DFT results

a-SiO$_{2}$ (4.1 OH/nm²), reaction hexyne → C6H10(HO)* (in which the surface's Si-O bond parts, with what it took from the surface in brackets; hexyne = 3-hexyne), cell footprint 1.45 nm²; r²SCAN+rVV10 (remark: one patch of a glass that a learned potential made; the slab has a lower form); Bader charge on the reacting Si atom in the transition state 3.30 e; Bader charge on the reacting O atom in the transition state -1.28 e